First-principles data

Within mTASK, a neutral Ba vacancy in BaMgCuAs2 [I-4m2] (25-atom cell) is found to have an electronic DOS in a window of about ±0.4 eV centered on the Fermi energy of 0.533 states/eV per atom.
La3B4 [Immm] was studied in PET-OMAD-S (machine-learned potential) (remark: without LO-TO splitting), where its ω_max(Γ) equals 1135 cm^-1.
Bi on the Ti site in ordered Zr0.5Ti0.5Se2 [P2/m] (1 in 4) was studied in DFT-LDA, where its electronic DOS in a window of about ±0.4 eV centered on the Fermi energy equals 0.267 states/eV per atom.
Neutral interstitial Li in CsCrVCl6 [P312] (27-atom cell, from the pure elements) was studied in WC (remark: doubtful: it includes the strain energy of another functional's geometry), where its energy of formation equals -2.0 eV.
P substituting for O (site 2 of 3) in Ru2O5 [C2/c] (1 in 20) was studied in DFT (PBEsol), where its energy of substitution equals 0.0 eV.
O substituting for N (next to 2 Hf and 4 Zr) in Hf2Zr2N3 [P-1] (1 in 12) was studied in DFT (PBEsol), where its energy of substitution equals -1.3 eV.
Within r2SCAN meta-GGA, O on the F site (site 1 of 2) in NaCoF3 [Cmcm] (1 in 18) (remark: doubtful) is found to have an energy of substitution of 1.9 eV.
A neutral Al-on-Eu antisite defect in EuAl2Ge2 [P-3m1] (30-atom cell) was studied in DFT (PBEsol), where its average displacement of first-nearest-neighbor atoms away from the defect site equals -0.143 angstrom and its largest host-atom relaxation distance equals 0.144 angstrom.
Within r2SCAN meta-GGA, a neutral Zn vacancy (site 2 of 2) in ScZn2SbO6 [R3] (40-atom cell, from the pure elements) is found to have an energy of formation of 6.1 eV.
Within DFT-LDA, the BaSr2Fe2O6(101) surface [I4/mmm] (3.8 Å film) (remark: not the ground state) is found to have a highest spin magnetic moment among all atomic sites of 3.793 Bohr magnetons.
Within optB88-vdW, a neutral Ga vacancy (site 1 of 3) in Ba2Zn3Ga4Sn [P-4m2] (30-atom cell, from the pure elements) (remark: doubtful: it includes the strain energy of another functional's geometry) is found to have an energy of formation of 1.1 eV.
Within DFT (PBEsol), Ta5Mo3 [C2/m] is found to have a theoretical E_gap of 0.0 eV.
Within DFT (PBEsol), neutral interstitial O in calcium sulfate (CaSO4) [I41/a] (24-atom cell, from the pure elements) is found to have an energy of formation of 2.3 eV.
When bulk Cu3Sn (phase not stated) is measured, the band gap is 0 eV (a metal, no gap). the Cu3Sn(100) surface [I4/mmm] (5.7 Å film) was studied in HSE06 hybrid DFT, where its theoretical E_gap equals 0.0 eV.
the Pt4Cu5(100) surface [I4/mmm] (11.8 Å film) was studied in r2SCAN meta-GGA, where its electron work function equals 4.8 eV.
A neutral Bi-on-Te antisite (site 1 of 2) in Y6Ge2BiTe3 [C2/m] (36-atom cell) was studied in r2SCAN meta-GGA, where its electronic DOS in a window of about ±0.4 eV centered on the Fermi energy equals 0.187 states/eV per atom.
the AuZn(001) surface [P213] (10.0 Å film) was studied in r2SCAN meta-GGA, where its electronic DOS in a window of about ±0.2 eV centered on the Fermi energy equals 0.282 states/eV per atom.
Zr3PtRhPdAlIn2 [Pm] was studied in HSE06 hybrid DFT (remark: doubtful: the cell and its end members may not have kept one structure), where its ΔE_mix vs. Amm2 Zr3Rh2PdAlIn2 and Amm2 Zr3Pt2PdAlIn2 equals -11.02 meV atom⁻¹.
NaCd4As3 [R-3m] was studied in rev-vdW-DF2, where its electronic DOS in a window of about ±0.4 eV centered on the Fermi energy equals 0.090 states/eV per atom.
A neutral Si vacancy (10-fold site) in ordered Hf0.5Ti0.5V4Si3 [C2] (32-atom cell, from the pure elements) was studied in r2SCAN meta-GGA, where its energy of formation equals 3.3 eV.
I on the Te site (site 1 of 4) in Cd3STe2 [P1] (1 in 8) was studied in PET-OMAD-S (machine-learned potential), where its energy of substitution equals 0.0 eV.
In the lab, bulk ZnTa2O6 (Pbcn) shows a band gap of 4.36 eV. the trirutile zinc tantalate(100) surface (4.7 Å film) was studied in r2SCAN meta-GGA, where its theoretical lowest direct band-gap energy E_dir equals 3.877 eV.
Within r2SCAN+rVV10, Se on the N site in CrMo2CN2 [P-6m2] (1 in 8) (remark: doubtful: the cells may be in different spin or electronic states, so their differences needn't come from the stated change) is found to have an energy of substitution of 2.2 eV.
Pb on the Bi site in Zr2BiAs [P63/mmc] (1 in 8) was studied in r2SCAN meta-GGA, where its electronic DOS in a window of about ±0.4 eV centered on the Fermi energy equals 0.406 states/eV per atom.